1. SnCoGe in F-43m, No. 216: SOGGA formation energy per atom -0.17 eV atom⁻¹
2. Li2BaSnTe2Se2 in Fmm2, No. 42: r2SCAN transverse sound velocity vt of the polycrystalline aggregate 1.757 km/s, Debye temperature (elastic) 186.5 K
3. W3Ru in Fm-3m, No. 225, lattice fixed to that of Nb3Ru: PBEsol N(E) within ~0.2 eV of EF 1.169 states/eV per atom, mean magnitude of the group velocity on the Fermi surface 3.672 10⁵ m/s
4. CsRb3Au2HCl in Pm, No. 6: PBEsol calculated VBM–CBM gap 2.09 eV
5. SrAl2SiSn in P3m1, No. 156: HSE06 (remark: without LO-TO splitting) highest-frequency Γ mode without LO–TO splitting 330 cm-1
6. ordered Mg0.2Zn0.8S0.8Se0.2 in R3m, No. 160, (0001) plane strained biaxially by +2%: r2SCAN a-axis length 3.963 Å, lattice constant c 47.14 Å, crystallographic density Dx 3.831 g/cm3, mean NN distance 2.371 Å, shortest center-to-vertex distance in the Zn coordination polyhedron 2.340 Å, longest Zn bond length in the first coordination shell 2.455 Å
7. RhPdCu6 in P4/mmm, No. 123: r2SCAN crystallographic density Dx 9.994 g/cm3, mean NN distance 2.580 Å, a-axis length 3.649 Å, lattice constant c 7.371 Å, mean Pd-site bond distance (CN = 12) 2.595 Å
8. CsHBrI in Pm, No. 6: r2SCAN (remark: without LO-TO splitting) highest-frequency Γ mode without LO–TO splitting 1064 cm-1
9. ScMnAu4 in P4/mmm, No. 123: v2-sregTM net spin moment 0.65 μB per atom
10. ordered CdSe0.5Te0.5 in I-42d, No. 122: LDA (remark: without LO-TO splitting) highest-frequency Γ mode without LO–TO splitting 198 cm-1
11. Al2TeSe4 in I4/m, No. 87, -1% strain applied along the [110] axis: DD-RSH-CAM calculated minimum direct energy gap 2.753 eV
12. In3NAs2 in P3m1, No. 156, (10-10) plane strained biaxially by +1%: MS0 calculated VBM–CBM gap 0.00 eV